DFT results

ωB97X-D3(BJ) gives gaseous NbCl4(OiPr)⁻ (doublet, anion of: tetrachloro(isopropoxo)niobium) a distance from the Nb centre to the nearest ligand Cl atom of 2.356 angstrom, a maximum Nb–Cl distance (central atom to ligand) of 2.437 angstrom, a r(Nb-O) of 1.848 angstrom, a smallest Cl–Nb–Cl bond angle of 89 degrees, a largest Cl–Nb–Cl bond angle of 178 degrees and a smallest ∠(Cl–Nb–O) of 89 degrees.